{"compound": "AuSbSe2", "space_group": "R-3m", "method": "PET-OMAD-S (machine-learned potential)", "volume [Å³/atom]": 30.2}
{"compound": "TiVMoCo", "space_group": "F-43m", "method": "PBEsol", "lowest optical phonon at the zone centre (negative if imaginary) [cm⁻¹]": 221.6, "electron-phonon coupling constant λ": 0.185, "electrons' mean free path at 300 K [nm]": 9.691}